## reconstructed bare m-HfO$_{2}$ (001), with O swapped for 2 Cl at 2.8 nm⁻², recoil ejection of HfCl2 from the surface, outward-normal kick to the whole HfCl$_{2}$ group incl. shared ligands, 3 Hf-O and 2 Cl-Hf bonds to the surface, Hf 2.27 Å below the highest atom, 1.06 nm² cell, 0 K, one trajectory, 11.56 eV recoil, departing fragment = kicked atoms plus ligands that stayed on them, minus any that broke away
r²SCAN molecular dynamics results
remark: may be off, as the trajectory didn't conserve energy well
out-of-plane kinetic energy of the departing fragment at 245.04 fs: 0.67 eV
out-of-plane kinetic energy of the departing fragment at 317.03 fs: 0.54 eV